Simulation summary

Calculations on F-43m SiGe containing 7.3×10²⁰ cm⁻³ of Mn_Ge defects (3.12% of Ge sites) (ordered alloy, periodic array of neutral dopants, at the undoped r2SCAN lattice, no spin-orbit coupling) with HSE06 on r²SCAN geometries (remark: not checked against measurements; the valence band edge is ill-defined) yield a mean energy of the second-lowest minority-spin manganese d level in the conduction band above the valence band maximum of 3.33 eV, an E_bottom of the second-lowest minority-spin Mn d level in the CB measured from the VBM of 3.33 eV, an upper limit of the second-lowest minority-spin manganese d level inside the conduction band, above the VBM of 3.33 eV, an electron occupancy of the next-to-lowest minority-spin Mn d level lying in the conduction band of 0.0 % and a fraction on Mn of the second-lowest minority-spin Mn d level in the conduction band of 26 %.